{"formula": "the reactant complex of the gas-phase reaction HfI4 + Si(NH2)3 → HfI3 + SiI(NH2)3", "case": "doublet; second reactant: a molecular model of a K centre, which is a threefold Si with an unpaired electron; surface modeled: silicon nitride", "xc": "r2SCAN-D4//ωB97X-D3(BJ)", "remark": "not checked against measurements; strong spin-orbit coupling is left out", "enthalpy at 298 K with respect to the infinitely separated reactants [kJ/mol]": -131.8}
{"formula": "intermediate of the gas-phase ligand exchange Pt(MeCp)(CH3)3 + Al(CH3)3 → Pt(CH3)4 + Al(MeCp)(CH3)2", "case": "singlet, with both the old and the new bonds", "xc": "ωB97M-V//ωB97X-D3(BJ)", "remark": "not checked against measurements", "enthalpy at 298 K with respect to the infinitely separated reactants [kJ/mol]": -16.7}
{"formula": "entrance-channel complex of the gas-phase IrF6 + BCl3 → IrClF5 + BCl2F exchange reaction", "case": "quartet", "xc": "PBE0-D3(BJ)//ωB97X-D3(BJ)", "remark": "not checked against measurements; strong spin-orbit coupling is left out", "enthalpy at 298 K with respect to the infinitely separated reactants [kJ/mol]": 35.5}
{"formula": "the reactant complex of the gas-phase abstraction NbCl5 + SiCl3 → NbCl4 + SiCl4", "case": "doublet", "xc": "PBE0-D3(BJ)//ωB97X-D3(BJ)", "remark": "not checked against measurements", "enthalpy at 298 K with respect to the infinitely separated reactants [kJ/mol]": -16.9}
{"formula": "reactant complex of the gas-phase reaction Al(CH3CH(CH3)O)(CH3)2 + SiF(OH)(OSiH3)2 → Al(OSiF(OSiH3)2)(CH3CH(CH3)O)(CH3) + CH4", "case": "singlet; second reactant: a molecular model of a silanol beside a fluoride; surface modeled: silica", "xc": "r2SCAN-D4//ωB97X-D3(BJ)", "remark": "not checked against measurements", "enthalpy at 298 K with respect to the infinitely separated reactants [kJ/mol]": -89.4}
{"formula": "pre-reaction adduct for gas-phase formation of H2O and SiF(OSiH3)3 from HF and Si(OH)(OSiH3)3", "case": "singlet; second reactant: a molecular model of a lone silanol; surface modeled: silica", "xc": "r2SCAN-D4//ωB97X-D3(BJ)", "remark": "not checked against measurements", "enthalpy at 298 K with respect to the infinitely separated reactants [kJ/mol]": -34.0}
{"formula": "product complex of the vapor-phase ligand redistribution AlF3 + Al(CH3)3 → Al(CH3)F2 + Al(CH3)2F", "case": "singlet", "xc": "PBE0-D3(BJ)//ωB97X-D3(BJ)", "remark": "not checked against measurements", "enthalpy at 298 K with respect to the infinitely separated reactants [kJ/mol]": -225.0}
{"formula": "pre-reaction adduct for gas-phase formation of WCl4F and SiCl(OSiH3)3 from WCl5 and SiF(OSiH3)3", "case": "doublet; second reactant: a molecular model of a fluoride; surface modeled: silica", "xc": "ωB97M-V//ωB97X-D3(BJ)", "remark": "not checked against measurements; strong spin-orbit coupling is left out", "enthalpy at 298 K with respect to the infinitely separated reactants [kJ/mol]": -44.3}
{"formula": "an intermediate of the gas-phase ligand exchange RhCl(CO)2 + Al(CH3)3 → Rh(CH3)(CO)2 + Al(CH3)2Cl", "case": "singlet, with both the old and the new bonds", "xc": "r2SCAN-D4//ωB97X-D3(BJ)", "remark": "not checked against measurements", "enthalpy at 298 K with respect to the infinitely separated reactants [kJ/mol]": -167.1}
{"formula": "reaction intermediate of Rh(CH2CHCH2)3 + AlH(CH3)2 → RhH(CH2CHCH2)2 + Al(CH2CHCH2)(CH3)2 (ligand exchange, gas phase)", "case": "singlet, with both the old and the new bonds", "xc": "r2SCAN-D4//ωB97X-D3(BJ)", "remark": "not checked against measurements", "enthalpy at 298 K with respect to the infinitely separated reactants [kJ/mol]": -98.5}
{"formula": "product complex of the gas-phase protolysis MoH2Cp2 + N2H4 → MoH2(NH2NH)Cp + CpH", "case": "singlet", "xc": "PW6B95-D3(BJ)//ωB97X-D3(BJ)", "remark": "not checked against measurements", "enthalpy at 298 K with respect to the infinitely separated reactants [kJ/mol]": 99.5}
{"formula": "reactant complex (RC) of the protolysis InF3(g) + N2H4(g) → In(NH2NH)F2(g) + HF(g)", "case": "singlet", "xc": "ωB97M-V//ωB97X-D3(BJ)", "remark": "not checked against measurements", "enthalpy at 298 K with respect to the infinitely separated reactants [kJ/mol]": -145.9}